A surface Ge atom (bonded to 3 Ge, and to C of the adsorbate; 0.4 Å below the adsorbate-free surface's top heavy atom) beside reacted InMe3 (split into C2H6In (on Ge) and CH3 (on Ge)) on bare Ge(100), with buckled dimers (p(2×2)) (coverage 0.78 per nm²) was studied in PBEsol ΔSCF on r²SCAN+rVV10 geometries (remark: its lab check passed, but had no case like this; a 3p hole stands in for the 3d one; other products may be lower), where its core-level Ge 3d5/2 binding energy (from the vacuum level of the adsorbate-free surface, calibrated to one measured line) equals 33.77 eV and its core-level Ge 3d5/2 binding-energy shift (relative to the substrate's own line) equals -0.05 eV.